Calculated properties

YFe2B2 [I4/mmm, #139], spin polarisation off
functional: r2SCAN
density: 6.05 g/cm³
cohesive energy: 5.43 eV/atom
states at Fermi level: 1.22 per eV per atom

AsTeI [C2/m]
functional: r2SCAN+rVV10
formation energy: -0.12 eV/atom

Cs2NaTaS4 [Fddd]
functional: HSE06 with spin-orbit coupling
calculated band gap: 3.81 eV

Ce2UO5 [R-3m, #166]
functional: r2SCAN+U
remark: the magnetic order is undecided
largest atomic moment: 1.72 μB
magnetisation: 0.39 T
lead of parallel spins over the best other order: 0.0 meV per magnetic atom

Tl2Hf5Se8Br6 [P-3]
functional: HSE06, on r2SCAN+rVV10's cells
change in the HSE06 band gap for 1% of stretch in the plane: 147 meV

TlTaF6 [R-3]
functional: r2SCAN
formation energy: -3.18 eV/atom

CaHfN2 [R-3m, #166]
functional: r2SCAN
volume: 13.0 Å³/atom

Cs2BaCaSb2 [P-4m2, #115]
functional: HSE06
calculated band gap: 1.75 eV

NbSiSe4Br4 [P-1, #2]
functional: HSE06
calculated least direct gap: 1.77 eV

BaCaTi2O6 [R3, #146]
functional: r2SCAN
formation energy: -3.38 eV/atom

barium tritelluride [P-421m, #113]
functional: r2SCAN
shear modulus: 17 GPa
Young's modulus: 42 GPa

CsRbO [Pmmn, #59]
functional: r2SCAN+rVV10
formation energy: -1.12 eV/atom